Calculated properties

formula, symmetry, theory, volume [Å³/atom]
In4Co4BiSb3, P-43m, DFT (r2SCAN), 19.8
rhombohedral Cd₂HgZnTe₄, "R3m, #160", DFT-PBEsol, 32.6
monoclinic Nb₄PdIn, "P2/m, #10", HSEsol+SOC, 17.3
Nb3Ru, C2/m, hybrid DFT (HSE06), 16.5